Task: estimate the r2SCAN meta-GGA result for the (0 1 0) WRePt2 surface (Pmm2).
Answer: surface energy 2.54 J/m²

Q: What does r2SCAN+rVV10 give for V3O2Te4 (C2/m)?
A: The exfoliation energy is 14.8 meV/Å².